| compound | symmetry | theory | result |
|---|---|---|---|
| Mg2Cd2Hg4Te7Se | I4mm | r2SCAN | crystal density 7.709 g cm⁻³; mean distance to the closest neighbouring atom 2.933 Å; cell length a 5.946 Å; length of lattice vector c 24.95 Å; average distance between Te and its 6 nearest neighbours 3.036 Å; average distance between Se and its 6 nearest neighbours 2.952 Å |
| Sn11Si | C2 | HSE06 | crystal density 6.234 g cm⁻³; mean distance to the closest neighbouring atom 2.769 Å; cell length a 9.500 Å; unit-cell parameter b 9.437 Å; length of lattice vector c 7.929 Å; lattice angle β of the conventional cell 91.40 ° |
| BeZnSiGeAs4 | I-4 | PBEsol | crystal density 4.796 g cm⁻³; mean distance to the closest neighbouring atom 2.321 Å; cell length a 5.483 Å; length of lattice vector c 10.93 Å; average distance between Ge and its 4 nearest neighbours 2.431 Å; average distance between Si and its 4 nearest neighbours 2.382 Å |
| ordered V3Te0.5Se1.5 | Amm2 | r²SCAN+D3(BJ) | crystal density 6.562 g cm⁻³; mean distance to the closest neighbouring atom 2.552 Å; cell length a 4.496 Å; unit-cell parameter b 4.496 Å; length of lattice vector c 16.78 Å; average distance between Te and its 5 nearest neighbours 2.746 Å |